First-principles data

crystal & symmetry & case & functional & remark & result \\
\hline
PdCs$_3$H$_5$ & P4/mbm & neutral cesium vacancy (VCs) (10-fold site), calculated in a cell of 36 atoms & DFT (PBEsol) & doubtful & net spin moment of the cell 0.967 μB \\
spinel Ga$_2$ZnO$_4$ & Fd-3m & selenium-for-gallium substitution (SeGa), on 1 of 8 sublattice sites & r2SCAN+D3(BJ) & - & net spin moment of the cell 1 μB; largest spin moment on one atom 0.352 μB \\
W$_4$Zn$_3$MgO$_{16}$ & P2 & neutral native magnesium interstitial (Mg$_{\mathrm{i}}$), calculated in a cell of 24 atoms & DFT (PBEsol) & - & net spin moment of the cell 1.981 μB; largest spin moment on one atom 0.263 μB \\
cubic SnO$_2$ & Pa-3 & cobalt-for-tin substitution (CoSn), on 1 of 8 sublattice sites & PBEsol+SOC & - & net spin moment of the cell 1 μB; largest spin moment on one atom 0.713 μB; largest orbital moment on one atom, in size 0.230 μB \\
Zn$_2$Au$_3$Ti & P4/mmm & magnesium-for-zinc substitution (MgZn), on 1 of 8 sublattice sites & TASK & doubtful & net spin moment of the cell 5.229 μB \\
ZnLu$_2$O$_4$ & C2/m & magnesium-for-lutetium substitution (MgLu) (site 2 of 2), on 1 of 8 sublattice sites & DFT (r2SCAN) & - & net spin moment of the cell 0.958 μB; largest spin moment on one atom 0.174 μB \\
ZrBa$_6$S$_8$ & Fm-3m & neutral barium vacancy (VBa), calculated in a cell of 30 atoms & DFT (r2SCAN) & - & net spin moment of the cell 2 μB; largest spin moment on one atom 0.308 μB \\
Al$_3$In$_3$P$_5$As & P1 & silicon-for-indium substitution (SiIn) (site 2 of 3), on 1 of 6 sublattice sites & DFT (r2SCAN) & doubtful & net spin moment of the cell 0.444 μB; largest spin moment on one atom 0.075 μB \\
Hf$_4$S$_2$Se$_5$Te & Pm & bromine-for-selenium substitution (BrSe) (site 5 of 5), on 1 of 10 sublattice sites & DFT-LDA & doubtful & net spin moment of the cell 0.001 μB; largest spin moment on one atom 0.000 μB \\
Mo$_2$VTiO$_{10}$ & P4 & niobium-for-molybdenum substitution (Nb$_{\mathrm{Mo}}$), on 1 of 4 sublattice sites & PBEsol+SOC & - & net spin moment of the cell 0.998 μB; largest spin moment on one atom 0.395 μB; largest orbital moment on one atom, in size 0.016 μB \\
pyrite-type MgO$_2$ & - & palladium-for-magnesium substitution (PdMg), on 1 of 16 sublattice sites & DFT (r2SCAN) & - & net spin moment of the cell 2 μB; largest spin moment on one atom 1.300 μB \\
Lu$_4$Sr$_3$O$_9$ & R3 & zirconium-for-lutetium substitution (ZrLu) (site 3 of 4), on 1 of 8 sublattice sites & DFT (r2SCAN) & - & net spin moment of the cell 1 μB; largest spin moment on one atom 0.063 μB \\